Compound & Symmetry & Case & Functional & Remark & Formation energy [eV/atom] \\
\hline
HfTaS2Te2 & P2/m, #10 & free-standing 2D crystal, 1L nanosheet & MACE-MPA-0 (machine-learned potential) & doubtful: it includes the strain energy of another functional's geometry & -0.93 \\
LaRhGe3 & I4mm, #107 & - & GGA-PBE & - & -0.76 \\